Compound & Symmetry & Case & Functional & Remark & Result \\
\hline
AlSnTe2 & P4/mmm & on the lattice of InSnTe2 & DFT-r2SCAN & without LO-TO splitting & highest optical phonon frequency at Γ 76 1/cm \\
rhombohedral Ge2SiC2 & R3m & - & revPBE & - & electronic density of states near the Fermi level (within about 0.2 eV) 0.249 states/eV per atom \\
Hf3ZrO8 & Amm2 & +1.5% biaxial strain in the (001) plane, other dimensions held & GLLB-SC & doubtful: the result may have an error that comes from the set-up or the analysis & theoretical minimum vertical band gap 7.305 eV \\
rock-salt LaAs & Fm-3m & +1.5% biaxial strain in the (001) plane & SevenNet-l3i5 (machine-learned potential) & without LO-TO splitting & highest optical phonon frequency at Γ 109 1/cm \\
CrNbO4 & Imm2 & - & DFT-PBEsol & - & magnetic moment per atom 0.50 μ_B/atom \\
monoclinic NbPtTe4 & P2/m & - & PBE+D3(BJ) & - & V/N 25.7 Å^3/atom \\
orthorhombic ordered Ga0.5Al0.5N & Pmc21 & on the lattice of InAlN2 & HSE06@PBE & - & theoretical bandgap 3.02 eV \\
rhombohedral ordered NaTa0.5Nb0.5O3 & R3 & at 4 GPa & HSE06@PBE & - & theoretical minimum vertical band gap 4.770 eV \\